When the reaction nPrCOOH → C4H7O2* + H* (by O-H scission, opening one of the surface's Si-O bonds; nPrCOOH = butanoic acid) on methyl-functionalized amorphous SiO2 (model of SiOCH) with 2.8 Si-CH3/nm² and 1.4 OH/nm² (1.45 nm² supercell, gas pressure 10 Pa) is calculated with transition-state theory on optB88-vdW//r2SCAN+rVV10 (remark: r2SCAN+rVV10 missed its lab check on sticking probabilities; one patch of a glass that a learned potential made; the slab may have a lower form; with estimated vibrations), the decadic logarithm of the rate coefficient in s⁻¹ for reaction out of the adsorbed state at 250 °C is -4.3.